Relaxed structures from a DFT study of a Si dangling bond (backed by two C and one O) near the interface of SiO2 on 3C-SiC(001)

They can include metastable forms and reference structures, such as a clean host or a free molecule. Learned potentials proposed many of the starting structures, and made any amorphous part.

A reaction's end (C78H5O73Si115, charge +1), relaxed in r2SCAN:
271
Lattice="11.1075 0 0 0 11.1075 0 -0.1106 0.0159 25.7535" pbc="T T T"
O 3.428 0.267 0.003
O 9.454 7.993 0.011
O 4.926 9.196 0.022
O 0.629 10.06 -0.002
Si 0.568 4.385 0.492
Si 3.508 5.712 0.492
Si 7.882 4.887 0.555
Si 5.766 7.933 0.607
Si 8.599 9.252 0.6
Si 2.707 1.56 0.682
Si 10.98 0.11 0.82
Si 6.657 0.999 0.761
Si 9.377 2.441 0.819
Si 5.151 3.354 0.833
Si 10.222 6.855 0.835
Si 1.472 8.867 0.761
Si 4.181 10.293 0.905
C 2.066 5.068 1.558
C 4.604 6.84 1.612
C 6.464 4.296 1.737
C 7.191 8.571 1.672
C 1.257 0.94 1.769
C 3.816 2.524 1.831
C 10.639 3.43 1.763
C 8.91 5.937 1.764
C 0.389 7.761 1.815
C 9.698 10.265 1.78
C 5.492 0.045 1.884
C 8.036 1.682 1.851
C 2.859 9.445 1.869
Si 2.911 3.841 2.799
Si 5.523 5.585 2.768
Si 1.26 6.405 2.779
Si 8.023 7.252 2.8
Si 3.746 8.095 2.817
Si 8.87 0.409 2.903
Si 0.406 2.195 2.864
Si 7.242 3.014 2.9
Si 9.778 4.694 2.872
Si 10.588 9.001 2.893
Si 6.369 9.837 2.863
Si 2.056 10.742 2.925
Si 4.647 1.298 2.96
C 10.202 1.3 3.938
C 4.216 4.723 3.875
C 11.074 5.568 3.913
C 6.758 6.432 3.916
C 2.506 7.238 3.921
C 9.305 8.111 3.929
C 5.056 8.959 3.913
C 3.348 0.452 4.01
C 5.938 2.173 3.989
C 1.662 3.03 3.961
C 8.51 3.86 3.981
C 0.764 9.865 3.971
C 7.618 10.667 3.993
Si 9.354 2.574 5.047
Si 5.061 3.457 5.024
Si 0.803 4.299 5.034
Si 7.628 5.153 5.023
Si 3.365 5.982 5.008
Si 10.194 6.843 5.008
Si 5.909 7.698 5.02
Si 1.641 8.547 5.012
Si 8.473 9.389 5.049
Si 4.208 10.247 5.036
Si 11.035 0.031 5.052
Si 6.776 0.864 5.058
Si 2.499 1.745 5.063
C 5.487 0.003 6.134
C 1.213 0.883 6.143
C 8.067 1.717 6.13
C 3.786 2.596 6.135
C 10.63 3.438 6.136
C 6.344 4.304 6.114
C 2.083 5.146 6.122
C 8.914 5.998 6.119
C 4.629 6.847 6.113
C 0.361 7.701 6.105
C 7.19 8.542 6.134
C 2.918 9.402 6.117
C 9.76 10.259 6.126
Si 8.914 0.432 7.21
Si 4.636 1.297 7.212
Si 0.364 2.156 7.232
Si 7.203 3.009 7.193
Si 2.926 3.868 7.217
Si 9.765 4.718 7.215
Si 5.484 5.575 7.199
Si 1.218 6.427 7.2
Si 8.06 7.273 7.218
Si 3.769 8.127 7.203
Si 10.623 8.983 7.202
Si 6.347 9.832 7.219
Si 2.063 10.695 7.212
C 3.341 0.447 8.311
C 10.186 1.281 8.31
C 5.932 2.153 8.286
C 1.646 3.018 8.323
C 8.48 3.849 8.298
C 4.204 4.726 8.296
C 11.05 5.579 8.309
C 6.764 6.412 8.296
C 2.48 7.291 8.298
C 9.356 8.135 8.307
C 5.05 8.982 8.303
C 0.781 9.84 8.308
C 7.646 10.684 8.303
Si 6.799 0.869 9.365
Si 2.493 1.736 9.405
Si 9.329 2.557 9.386
Si 5.072 3.439 9.36
Si 0.787 4.301 9.403
Si 7.616 5.126 9.373
Si 3.329 6.009 9.367
Si 10.207 6.863 9.404
Si 5.911 7.696 9.372
Si 1.624 8.566 9.401
Si 8.514 9.414 9.399
Si 4.194 10.268 9.386
Si 11.03 11.109 9.409
C 5.51 0.027 10.423
C 8.906 5.983 10.437
C 7.227 8.537 10.436
C 1.183 0.871 10.495
C 8.074 1.69 10.501
C 3.804 2.616 10.466
C 10.602 3.412 10.472
C 6.34 4.258 10.48
C 2.058 5.194 10.493
C 4.599 6.848 10.453
C 0.369 7.74 10.547
C 2.888 9.417 10.501
C 9.781 10.261 10.56
Si 4.677 1.312 11.499
Si 2.937 3.923 11.534
Si 9.724 4.692 11.507
Si 5.462 5.57 11.512
Si 8.069 7.247 11.521
Si 6.37 9.834 11.458
Si 0.341 2.153 11.586
Si 7.212 2.955 11.57
Si 1.199 6.456 11.638
Si 3.755 8.121 11.555
Si 2.041 10.723 11.58
Si 8.924 0.434 11.66
Si 10.626 8.991 11.701
C 3.385 0.496 12.54
C 6.745 6.416 12.545
C 5.084 9.008 12.502
C 1.682 3.034 12.568
C 8.451 3.847 12.633
C 10.969 5.548 12.595
C 7.607 10.618 12.633
C 5.951 2.097 12.707
C 4.195 4.761 12.687
C 9.327 8.044 12.735
C 2.486 7.287 12.836
C 0.792 9.916 12.848
C 10.168 1.335 12.85
Si 5.968 7.765 13.544
Si 4.236 10.295 13.517
Si 2.644 1.825 13.593
Si 0.752 4.271 13.58
Si 7.463 5.08 13.623
Si 6.619 0.622 13.735
Si 5.064 3.438 13.675
Si 9.921 6.564 13.764
Si 8.343 9.276 13.751
Si 9.412 2.805 13.852
Si 3.618 6.143 13.864
Si 1.861 8.763 13.882
Si 0.188 0.269 13.963
O 4.85 7.05 14.436
O 3.166 9.556 14.441
O 5.313 11.045 14.436
O 1.531 1.084 14.498
O 3.796 2.668 14.491
O 10.74 3.517 14.467
O 6.255 4.287 14.453
H 1.661 4.91 14.495
O 8.605 5.854 14.466
O 7.075 8.506 14.475
H 9.197 9.764 14.821
O 7.526 0.61 15.073
O 10.813 6.598 15.106
O 8.556 2.802 15.258
O 3.271 5.637 15.408
O 1.232 8.536 15.36
O 10.675 0.02 15.466
H 2.697 3.457 16.14
Si 7.897 1.669 16.211
Si 0.43 7.466 16.219
O 2.209 3.942 16.845
Si 10.55 0.698 16.93
Si 2.72 5.625 16.892
H 6.023 9.61 16.9
O 0.235 2.129 16.966
O 6.577 2.045 17.052
O 1.41 6.504 17.1
O 8.997 1.048 17.203
O 10.513 8.167 17.203
Si 1.183 3.002 17.884
O 5.708 4.262 17.949
O 6.017 9.594 17.86
O 3.697 5.819 18.133
O 6.056 6.941 18.148
O -0.028 10.884 18.137
Si 6.115 2.766 18.423
O 8.268 8.28 18.417
O 2.232 2.028 18.584
Si 5.254 5.647 18.642
Si 9.79 7.862 18.612
O 0.479 4.168 18.708
Si 6.682 8.357 18.654
O 9.867 6.263 18.905
O 4.835 2.038 19.147
O 7.413 2.84 19.378
Si 10.612 10.457 19.637
Si 10.644 5.085 19.691
O 10.536 8.822 19.704
Si 3.337 2.171 19.773
O 9.111 10.997 19.871
O 5.49 5.501 20.223
O 6.435 8.584 20.238
O 3.122 3.663 20.328
O 9.615 4.035 20.357
O 0.46 0.089 20.709
Si 8.253 3.215 20.713
O 0.494 5.885 20.705
O 6.675 0.033 20.87
O 2.1 8.213 20.858
O 2.871 1.176 20.952
O 4.312 9.772 21.116
Si 8.258 0.278 21.182
Si 5.915 9.742 21.252
Si 1.619 6.763 21.445
O 8.568 1.839 21.502
O 2.986 5.901 21.487
O 7.339 4.155 21.63
Si 5.981 5.009 21.689
Si 1.591 0.558 21.774
Si 3.262 4.352 21.789
Si 3.032 9.137 21.86
O 4.775 4.117 22.299
O 8.719 10.389 22.395
O 2.141 10.333 22.48
O 6.263 6.262 22.622
O 2.19 3.823 22.842
O 6.337 9.473 22.798
O 1.008 1.575 22.908
O 1.166 6.996 22.988
O 3.483 8.195 23.096
O 8.204 7.796 23.316
Si 7.87 9.387 23.362
Si 1.474 2.821 23.87
Si 7.106 6.741 23.899
Si 2.399 7.373 23.979
O 3.003 6.095 24.707
O 0.396 3.607 24.789
O 7.697 5.576 24.825
O 6.069 7.382 24.929
O 8.081 9.875 24.886
O 2.467 2.396 25.053
O 1.954 8.226 25.217
H 7.034 0.228 25.421
O 10.052 1.275 25.737
O 5.758 2.218 25.719
O 8.5 3.562 25.704
O 4.333 4.502 25.721
O 10.874 5.776 25.692

A reaction's end (C78H5O73Si115, charge +1), relaxed in r2SCAN:
271
Lattice="11.1075 0 0 0 11.1075 0 -0.1106 0.0159 25.7535" pbc="T T T"
O 9.462 7.991 0.011
O 4.938 9.2 0.015
Si 0.569 4.379 0.495
Si 7.89 4.889 0.55
Si 3.502 5.712 0.481
Si 5.769 7.93 0.595
Si 8.607 9.25 0.598
Si 2.713 1.568 0.666
Si 10.986 0.107 0.813
Si 6.661 1.001 0.751
Si 9.382 2.439 0.814
Si 5.156 3.36 0.824
Si 10.23 6.852 0.83
Si 1.485 8.867 0.753
Si 4.186 10.295 0.895
C 2.069 5.064 1.558
C 4.604 6.841 1.604
C 6.47 4.297 1.732
C 7.197 8.567 1.667
C 1.264 0.941 1.76
C 8.04 1.68 1.846
C 3.823 2.526 1.824
C 10.64 3.427 1.766
C 8.918 5.935 1.762
C 0.4 7.758 1.807
C 9.706 10.262 1.778
C 5.498 0.046 1.877
C 2.867 9.448 1.865
Si 2.917 3.839 2.794
Si 5.527 5.585 2.76
Si 1.267 6.402 2.774
Si 8.03 7.25 2.794
Si 3.752 8.095 2.81
Si 8.876 0.406 2.897
Si 0.411 2.192 2.858
Si 7.247 3.014 2.893
Si 9.783 4.692 2.87
Si 10.597 8.998 2.887
Si 6.374 9.835 2.854
Si 2.064 10.744 2.917
Si 4.653 1.298 2.951
C 10.208 1.297 3.934
C 4.223 4.722 3.871
C 11.081 5.566 3.91
C 6.763 6.429 3.91
C 2.513 7.237 3.917
C 9.313 8.109 3.924
C 5.063 8.957 3.908
C 3.355 0.452 4.005
C 5.944 2.172 3.984
C 1.669 3.026 3.957
C 8.514 3.857 3.978
C 0.773 9.864 3.966
C 7.623 10.664 3.988
Si 11.042 0.028 5.046
Si 9.36 2.571 5.041
Si 5.068 3.455 5.018
Si 0.81 4.296 5.029
Si 7.633 5.15 5.018
Si 3.373 5.98 5.002
Si 10.201 6.84 5.002
Si 5.916 7.695 5.013
Si 1.648 8.545 5.006
Si 8.481 9.387 5.042
Si 4.215 10.246 5.029
Si 6.782 0.862 5.051
Si 2.506 1.742 5.057
C 1.22 0.879 6.138
C 8.073 1.714 6.127
C 3.794 2.593 6.13
C 10.637 3.435 6.132
C 6.351 4.3 6.112
C 2.09 5.142 6.117
C 8.921 5.995 6.114
C 4.638 6.843 6.109
C 0.368 7.698 6.101
C 7.198 8.539 6.129
C 2.926 9.399 6.114
C 9.767 10.257 6.123
C 5.494 11.108 6.13
Si 8.92 0.43 7.207
Si 4.643 1.294 7.207
Si 0.372 2.153 7.226
Si 7.21 3.005 7.19
Si 2.934 3.864 7.21
Si 9.772 4.714 7.209
Si 5.493 5.569 7.196
Si 1.225 6.423 7.193
Si 8.068 7.269 7.211
Si 3.778 8.122 7.197
Si 10.629 8.981 7.197
Si 6.355 9.828 7.211
Si 2.071 10.692 7.207
C 3.349 0.444 8.306
C 10.194 1.281 8.309
C 5.939 2.147 8.285
C 1.653 3.015 8.317
C 8.489 3.845 8.298
C 4.212 4.719 8.294
C 11.057 5.574 8.305
C 6.777 6.407 8.294
C 2.488 7.285 8.292
C 9.362 8.131 8.304
C 5.061 8.977 8.298
C 0.787 9.837 8.304
C 7.652 10.679 8.299
Si 6.806 0.862 9.363
Si 2.501 1.734 9.4
Si 9.339 2.555 9.386
Si 5.078 3.43 9.36
Si 0.796 4.295 9.397
Si 7.625 5.12 9.372
Si 3.339 6.002 9.36
Si 10.216 6.859 9.396
Si 5.922 7.689 9.364
Si 1.634 8.562 9.391
Si 8.518 9.411 9.394
Si 4.203 10.264 9.377
Si 11.037 11.108 9.404
C 5.516 0.018 10.421
C 8.921 5.98 10.442
C 4.615 6.84 10.44
C 7.233 8.534 10.441
C 1.19 0.872 10.487
C 8.085 1.683 10.497
C 3.809 2.606 10.469
C 10.615 3.414 10.481
C 6.348 4.25 10.479
C 2.065 5.182 10.487
C 0.376 7.733 10.539
C 2.899 9.412 10.487
C 9.781 10.257 10.556
Si 4.68 1.296 11.506
Si 2.945 3.915 11.539
Si 9.735 4.69 11.515
Si 5.465 5.561 11.508
Si 8.071 7.239 11.516
Si 3.771 8.111 11.533
Si 6.366 9.828 11.465
Si 0.351 2.146 11.591
Si 7.218 2.941 11.564
Si 1.224 6.452 11.62
Si 2.052 10.725 11.561
Si 8.926 0.428 11.663
Si 10.64 8.996 11.682
C 3.385 0.474 12.544
C 6.756 6.409 12.541
C 5.078 8.997 12.511
C 1.69 3.023 12.574
C 8.459 3.839 12.63
C 11.001 5.56 12.629
C 7.605 10.611 12.636
C 5.966 2.082 12.697
C 4.203 4.757 12.686
C 2.518 7.272 12.784
C 9.344 8.054 12.752
C 0.798 9.921 12.806
C 10.174 1.325 12.855
Si 5.972 7.755 13.543
Si 4.203 10.264 13.542
Si 2.661 1.817 13.609
Si 0.779 4.246 13.604
Si 7.451 5.059 13.603
Si 6.6 0.608 13.741
Si 5.07 3.42 13.665
Si 9.906 6.562 13.72
Si 1.846 8.724 13.774
Si 8.339 9.29 13.764
Si 9.408 2.787 13.855
Si 3.621 6.133 13.881
Si 0.199 0.258 13.97
O 3.845 2.622 14.444
O 6.263 4.275 14.444
O 4.869 7.029 14.437
O 5.299 11.011 14.443
O 1.54 1.066 14.49
O 10.716 3.54 14.468
H 1.664 4.889 14.533
O 8.61 5.841 14.453
O 7.086 8.489 14.473
O 3.102 9.509 14.456
H 9.195 9.774 14.833
O 7.513 0.602 15.072
O 0.986 8.3 15.076
O 8.55 2.788 15.258
O 3.2 5.705 15.398
O 10.651 6.389 15.361
O 10.703 11.106 15.476
H 10.052 5.765 15.812
Si 7.895 1.649 16.222
Si 0.473 7.461 16.306
Si 10.578 0.721 16.937
O 2.092 4.047 16.945
Si 2.709 5.531 16.914
H 5.975 9.604 16.938
O 0.221 2.154 16.963
O 6.58 2.027 17.062
O 9.005 1.017 17.188
O 1.509 6.62 17.157
O 10.533 8.226 17.196
Si 1.185 3.075 17.861
O 5.988 9.581 17.898
O 5.78 4.269 17.958
O 3.756 5.833 18.092
O -0.011 10.889 18.141
O 6.127 6.923 18.189
Si 6.11 2.758 18.431
O 8.285 8.332 18.385
O 2.173 2.041 18.605
Si 5.275 5.639 18.644
Si 9.795 7.893 18.614
Si 6.7 8.359 18.675
O 0.322 4.068 18.811
O 9.871 6.279 18.82
O 4.808 2.057 19.134
O 7.406 2.795 19.396
Si 10.63 10.471 19.643
Si 10.569 5.098 19.712
O 10.549 8.829 19.707
Si 3.3 2.189 19.751
O 9.125 10.997 19.875
O 5.463 5.482 20.236
O 3.11 3.678 20.328
O 6.489 8.591 20.262
O 9.461 4.182 20.445
O 0.476 0.073 20.73
O 0.397 5.957 20.708
Si 8.194 3.211 20.75
O 6.689 0.043 20.881
O 2.068 8.249 20.859
O 2.878 1.192 20.955
O 4.331 9.749 21.103
Si 8.276 0.285 21.186
Si 5.933 9.748 21.259
Si 1.552 6.804 21.436
O 8.605 1.841 21.508
O 2.901 5.92 21.452
O 7.193 4.025 21.694
Si 5.919 4.994 21.713
Si 1.614 0.559 21.779
Si 3.189 4.379 21.779
Si 3.042 9.135 21.854
O 4.676 4.193 22.365
O 8.733 10.392 22.399
O 2.183 10.345 22.493
O 6.297 6.257 22.604
O 2.102 3.849 22.821
O 6.344 9.486 22.81
O 1.013 1.556 22.926
O 1.134 7.037 22.994
O 3.488 8.17 23.075
O 8.211 7.804 23.323
Si 7.879 9.395 23.364
Si 1.458 2.819 23.867
Si 7.114 6.741 23.891
Si 2.392 7.374 23.967
O 2.963 6.081 24.702
O 0.381 3.58 24.81
O 7.711 5.585 24.826
O 6.063 7.369 24.919
O 8.091 9.881 24.891
O 2.479 2.414 25.041
O 2.002 8.248 25.215
H 7.035 0.233 25.408
O 3.323 0.287 25.747
O 10.053 1.27 25.735
O 5.762 2.222 25.713
O 8.505 3.562 25.702
O 4.341 4.512 25.715
O 10.882 5.771 25.689
O 0.521 10.07 25.746

A reaction's end (C78H5O73Si115, charge +1), relaxed in r2SCAN:
271
Lattice="11.1075 0 0 0 11.1075 0 -0.1106 0.0159 25.7535" pbc="T T T"
O 3.442 0.276 -0.001
O 9.475 8 0.003
O 4.95 9.208 0.017
Si 0.578 4.383 0.494
Si 7.887 4.894 0.535
Si 3.506 5.715 0.483
Si 5.769 7.927 0.59
Si 8.604 9.247 0.589
Si 2.72 1.572 0.669
Si 10.993 0.11 0.814
Si 6.676 1.01 0.754
Si 9.391 2.447 0.815
Si 5.162 3.365 0.827
Si 10.239 6.86 0.826
Si 1.496 8.872 0.758
Si 4.197 10.301 0.898
C 2.076 5.068 1.564
C 4.607 6.845 1.609
C 6.477 4.303 1.734
C 7.2 8.563 1.665
C 1.27 0.945 1.764
C 3.83 2.531 1.828
C 10.65 3.433 1.768
C 8.922 5.941 1.753
C 0.408 7.764 1.809
C 9.707 10.266 1.773
C 5.511 0.052 1.878
C 8.051 1.692 1.851
C 2.877 9.455 1.871
Si 2.925 3.845 2.797
Si 5.534 5.591 2.762
Si 1.275 6.408 2.776
Si 8.036 7.253 2.793
Si 3.76 8.101 2.814
Si 8.884 0.412 2.897
Si 0.419 2.198 2.861
Si 7.256 3.023 2.896
Si 9.789 4.699 2.867
Si 10.602 9.004 2.885
Si 6.383 9.837 2.853
Si 2.072 10.75 2.921
Si 4.664 1.304 2.953
C 10.216 1.303 3.938
C 4.232 4.727 3.877
C 11.088 5.573 3.913
C 6.772 6.434 3.915
C 2.521 7.243 3.923
C 9.32 8.114 3.927
C 5.072 8.963 3.913
C 3.365 0.459 4.01
C 5.955 2.178 3.989
C 1.677 3.032 3.962
C 8.524 3.866 3.982
C 0.779 9.87 3.969
C 7.633 10.669 3.99
Si 11.05 0.034 5.05
Si 9.37 2.577 5.044
Si 5.079 3.461 5.023
Si 0.818 4.303 5.032
Si 7.644 5.157 5.022
Si 3.382 5.987 5.007
Si 10.209 6.848 5.006
Si 5.927 7.702 5.017
Si 1.656 8.552 5.01
Si 8.49 9.392 5.045
Si 4.226 10.252 5.033
Si 6.793 0.868 5.054
Si 2.517 1.749 5.061
C 5.505 0.007 6.136
C 1.23 0.886 6.143
C 8.085 1.719 6.133
C 3.805 2.6 6.137
C 10.647 3.442 6.138
C 6.363 4.305 6.119
C 2.099 5.15 6.124
C 8.931 6.002 6.121
C 4.649 6.85 6.117
C 0.376 7.707 6.109
C 7.209 8.546 6.135
C 2.935 9.407 6.119
C 9.776 10.263 6.129
Si 8.931 0.434 7.214
Si 4.655 1.301 7.212
Si 0.383 2.159 7.23
Si 7.224 3.01 7.197
Si 2.946 3.872 7.215
Si 9.783 4.721 7.214
Si 5.507 5.577 7.202
Si 1.234 6.432 7.2
Si 8.079 7.277 7.217
Si 3.789 8.131 7.203
Si 10.639 8.99 7.206
Si 6.366 9.835 7.218
Si 2.081 10.7 7.212
C 3.36 0.452 8.312
C 10.208 1.286 8.318
C 5.953 2.151 8.295
C 1.664 3.022 8.324
C 8.505 3.851 8.307
C 4.226 4.727 8.299
C 11.065 5.583 8.316
C 6.791 6.414 8.303
C 2.496 7.296 8.3
C 9.372 8.138 8.314
C 5.071 8.985 8.305
C 0.798 9.852 8.315
C 7.665 10.684 8.31
Si 11.046 0.011 9.421
Si 6.819 0.864 9.377
Si 2.515 1.742 9.403
Si 9.352 2.557 9.393
Si 5.097 3.439 9.363
Si 0.809 4.305 9.401
Si 7.643 5.128 9.381
Si 3.354 6.014 9.362
Si 10.223 6.87 9.409
Si 5.935 7.698 9.373
Si 1.641 8.576 9.4
Si 8.53 9.416 9.41
Si 4.215 10.273 9.384
C 5.529 0.016 10.437
C 4.623 6.852 10.448
C 1.209 0.891 10.514
C 8.102 1.688 10.511
C 3.823 2.611 10.466
C 10.631 3.419 10.492
C 6.372 4.258 10.483
C 2.079 5.193 10.491
C 8.934 5.989 10.468
C 0.378 7.748 10.546
C 7.246 8.532 10.451
C 2.907 9.431 10.493
C 9.798 10.265 10.574
Si 4.697 1.307 11.507
Si 2.984 3.931 11.521
Si 9.742 4.687 11.525
Si 5.489 5.571 11.505
Si 3.772 8.133 11.537
Si 6.382 9.815 11.482
Si 0.348 2.151 11.608
Si 7.242 2.953 11.575
Si 1.238 6.481 11.612
Si 8.079 7.251 11.556
Si 2.063 10.729 11.588
Si 8.937 0.428 11.68
Si 10.64 8.999 11.718
C 5.088 8.982 12.529
C 3.403 0.493 12.551
C 1.753 3.062 12.625
C 11.029 5.582 12.633
C 6.748 6.41 12.571
C 7.62 10.601 12.649
C 5.984 2.096 12.691
C 8.487 3.846 12.657
C 4.229 4.755 12.655
C 2.501 7.316 12.772
C 9.343 8.047 12.773
C 0.809 9.929 12.84
C 10.197 1.346 12.875
Si 0.711 4.225 13.501
Si 4.244 10.282 13.531
Si 7.481 5.078 13.636
Si 5.92 7.714 13.6
Si 6.625 0.623 13.73
Si 2.701 1.808 13.652
Si 5.098 3.431 13.664
Si 3.552 6.118 13.78
Si 9.942 6.582 13.821
Si 8.32 9.258 13.799
Si 9.432 2.795 13.89
Si 1.862 8.765 13.866
Si 0.211 0.263 13.996
O 3.171 9.536 14.449
O 5.327 11.037 14.436
O 1.554 1.078 14.512
O 3.882 2.633 14.46
O 10.791 3.551 14.496
O 6.282 4.274 14.453
O 8.625 5.85 14.479
O 4.78 6.951 14.477
O 7.042 8.47 14.501
H 9.15 9.738 14.891
O 7.548 0.631 15.042
O 2.736 5.515 15.064
O 10.848 6.54 15.149
O 8.607 2.781 15.292
O 1.155 8.552 15.296
O 10.673 0.024 15.478
Si 7.888 1.649 16.23
Si 0.451 7.475 16.242
Si 2.583 5.465 16.728
O 2.022 3.969 16.849
H 5.931 9.637 16.936
Si 10.529 0.701 16.961
O 6.541 2.02 17.017
O 0.127 2.152 16.994
H 8.85 4.472 16.965
O 1.483 6.587 17.099
O 8.95 0.966 17.209
O 10.511 8.174 17.201
H 8.37 4.746 17.459
O 3.813 5.762 17.719
Si 1.129 3.07 17.85
O 5.96 9.606 17.895
O 5.838 4.259 17.979
O 6.093 6.945 18.106
O -0.042 10.875 18.154
Si 6.097 2.727 18.412
O 8.258 8.346 18.365
Si 5.238 5.65 18.519
O 2.128 2.033 18.581
Si 9.765 7.885 18.607
Si 6.676 8.363 18.641
O 0.348 4.121 18.798
O 9.812 6.296 18.921
O 4.767 2.067 19.102
O 7.402 2.677 19.361
Si 3.258 2.193 19.723
Si 10.544 5.089 19.721
O 10.494 8.836 19.715
Si 10.596 10.468 19.658
O 9.11 11.042 19.904
O 5.309 5.578 20.142
O 6.451 8.56 20.234
O 3.047 3.687 20.286
O 9.476 4.085 20.403
O 0.46 0.065 20.737
Si 8.159 3.189 20.701
O 0.349 5.915 20.77
O 6.647 0.012 20.866
O 2.854 1.203 20.94
O 2.004 8.241 20.877
O 4.293 9.716 21.075
Si 8.222 0.291 21.2
Si 5.896 9.713 21.234
O 7.15 4.133 21.503
O 2.854 5.923 21.457
Si 1.497 6.795 21.462
O 8.489 1.853 21.56
Si 5.853 5.063 21.591
Si 3.156 4.378 21.741
Si 1.601 0.559 21.775
Si 3.008 9.122 21.845
O 4.665 4.2 22.27
O 8.683 10.389 22.407
O 2.18 10.35 22.492
O 6.24 6.272 22.561
O 2.111 3.833 22.817
O 6.302 9.451 22.789
O 1.007 1.551 22.932
O 1.107 7.035 23.027
O 3.467 8.161 23.067
O 8.175 7.783 23.317
Si 7.834 9.374 23.354
Si 1.46 2.814 23.865
Si 7.063 6.72 23.86
Si 2.383 7.37 23.973
O 2.955 6.075 24.707
O 0.389 3.584 24.811
O 7.668 5.565 24.801
O 6.03 7.348 24.911
O 8.043 9.852 24.887
O 2.481 2.415 25.045
O 2.028 8.25 25.23
H 7.074 0.256 25.413
O 10.06 1.275 25.738
O 5.77 2.227 25.717
O 8.518 3.571 25.701
O 4.347 4.517 25.719
O 10.892 5.776 25.691
O 0.533 10.074 25.75
